Simulation summary

transition-state theory on r2SCAN+rVV10 (no better than guessing on published processes) predicts that the initial uptake of bis(ethylcyclopentadienyl)ruthenium with no inhibitor on Ru(0001), with a full layer of H in fcc hollows versus methylated amorphous SiO2 (a model of SiOCH), with 2.8 Si-CH3 and 1.4 OH per nm² (precursor at 10 Pa) (remark: this method missed its lab check on sticking probabilities; first steps on ideal surfaces, not a film's selectivity; one patch of a glass that a learned potential made; the slab may have a lower form; this approach missed its lab check on selectivity; uptake on H-covered Ru may be too high; uptake on SiOCH may be too high) has a log10 of the uptake rate on H-covered Ru over that on SiOCH (250 °C) of 6.9 and a log10 of the uptake rate on H-covered Ru over that on SiOCH (350 °C) of 5.0.